DFT results

Q: What does DFT-LDA give for AlInO3 [R3c, No. 161]?
A: The harmonic mean of the directional hole effective masses is 2.764 m_e.

Task: estimate the GGA-PBE result for PbGe3TeSe3 [Cm, No. 8].
Answer: harmonic mean of the directional hole effective masses 0.307 m_e, Voigt–Reuss–Hill shear modulus 13.53 GPa, Hill-averaged Young's modulus 35.25 GPa, Γ-point frequency of the computational cell's topmost phonon branch 172.5 cm^-1, Poisson's ratio (Voigt–Reuss–Hill average) 0.302 and polycrystalline longitudinal sound velocity 2.863 km s⁻¹